Computed values

A Sb-for-Ge substitution in Ge2SnTe4 (P-1) (1 in 10) was studied in SG4 (remark: doubtful: it includes the strain energy of another functional's geometry), where its substitution energy equals 0.05 eV. Within r²SCAN, a Sn-for-Ag substitution (site 1 of 2) in Ag3PS4 (Pmn21) (1 in 12) is found to have a substitution energy of 1.00 eV. Within PET-OMat-S (machine-learned potential), a Bi-for-Sn substitution in Ag6InSn (P-6m2) (1 in 6) is found to have a substitution energy of 0.31 eV. Be substituting for Zn in LiNbO3-type ZnTiO3 (R3c) (1 in 8) was studied in MACE-MPA-0 (machine-learned potential), where its substitution energy equals -1.42 eV. Within HSE, a C-for-P substitution (site 1 of 2) in In2NP (P3m1) (1 in 8) (remark: doubtful: it includes the strain energy of another functional's geometry) is found to have a substitution energy of 2.79 eV. An In-for-Ir substitution in Cu3Au-type TaIr3 (1 in 24) was studied in r²SCAN, where its substitution energy equals 1.87 eV. A Cd-for-Ge substitution in A15-type V3Ge (1 in 8) was studied in MACE-MPA-0 (machine-learned potential), where its substitution energy equals 2.64 eV. An Al-for-Zn substitution in AgZnGa (I4mm) (1 in 9) was studied in PET-MAD-S 1.6 (machine-learned potential), where its substitution energy equals 0.09 eV. Within SevenNet-0 (machine-learned potential), a Mn-for-Nb substitution in HfNb2Mo3 (P4/mmm) (1 in 8) is found to have a substitution energy of 0.73 eV. A Fe-for-Co substitution in HfIrCoIn (F-43m) (1 in 8) was studied in GGA-PBEsol, where its substitution energy equals 0.25 eV. Si substituting for Ti in Ti2Rh (I4/mmm) (1 in 18) was studied in r2SCAN+SOC (remark: doubtful: it includes the strain energy of another functional's geometry), where its substitution energy equals -0.42 eV. Within GGA-PBEsol, B substituting for Zn in Cu2ZnGeTe4 (I-4) (1 in 5) is found to have a substitution energy of 2.20 eV.